Calculated properties

| crystal | space group | system | theory | volume per atom [Å³ per atom] |
|---|---|---|---|---|
| Zr2SiGeO8 | I-4m2 | - | rigid-ion Morse (force field) | 11 |
| LiAg2PCl6 | R3 | (0001)-plane biaxial strain: -3% | HSE06+D3 | 32 |
| AgCuHgGeS4 | I-4 | -1% strain applied along the [100] axis | r²SCAN | 21 |
| C10H8BrAs3O2 | P2_1/m | - | rVV10 | 13 |